| Compound | Case | Method | Remark | Result |
|---|---|---|---|---|
| Al-terminated Al₃Ta(110) slab with Sb substituted at one Al site 4.0 Å below the surface | - | BEEF-vdW on rescaled rev-vdW-DF2 geometries | the same calculation in rev-vdW-DF2 missed its lab check on pure metals | substitution energy (Sb taken from gaseous SbH3 minus 3/2 H2, Al returned to solid Al) 0.68 eV |
| substitutional Cl at a site 4.5 Å below the Ti(0001) surface | Cl relaxes off the site | BEEF-vdW on rescaled rev-vdW-DF2 geometries | the same calculation in rev-vdW-DF2 missed its lab check on pure metals; magnetic, but relaxed without spin; a whole plane shifted sideways, so it may depend on the slab's size | substitution energy (Cl taken from gaseous HCl minus ½ H2, Ti returned to solid Ti) 1.22 eV |
| single N-for-Si substitution in the top atomic layer of the Si-terminated (112) facet of tetragonal-phase WSi₂ | N relaxes off the site | r2SCAN+rVV10 on rescaled rev-vdW-DF2 geometries | the same calculation in rev-vdW-DF2 missed its lab check on pure metals | substitution energy (N taken from gaseous NH3 minus 3/2 H2, Si returned to solid Si) 1.42 eV; segregation energy (from the like site 4.4 Å deep, negative if this site is favored) -2.88 eV |
| ruthenium substituting for a single nickel atom 0.7 Å beneath the nickel-terminated (100) surface of delta-Ni₂Si | axes b < a < c | RPBE on rescaled rev-vdW-DF2 geometries | the same calculation in rev-vdW-DF2 missed its lab check on pure metals; the clean slab may be magnetic | substitution energy (Ru taken from solid Ru, Ni returned to ferromagnetic solid Ni) 0.65 eV |